Simulation summary

Zr₂TeI₂ (P6̄2c, No. 190) by rev-vdW-DF2 -> D_calc 6.53 g/cm³, energy above the convex hull of competing phases 16 meV atom⁻¹, Fermi-level density of states 0.11 per eV per atom
BaY₄Pt₅ (Pnma, No. 62) by r2SCAN -> D_calc 10.40 g/cm³, energy above the convex hull of competing phases 22 meV atom⁻¹, cohesive energy per atom 5.93 eV atom⁻¹, Fermi-level density of states 0.55 per eV per atom